Computed values

crystal; symmetry; system; method; calculated bandgap energy [eV]
orthorhombic WMoCu₃Al₃; Pmm2, no. 25; +1.6% uniaxial deformation along [100], cell otherwise fixed; LDA; 0.00